First-principles data

MS2 run on Sn₃Te₄ (space group R-3m), Neᵢ⁰, tin-rich, 28 atoms/cell (remark: doubtful: it includes the strain energy of another functional's geometry) finished: E_form = 0.52 eV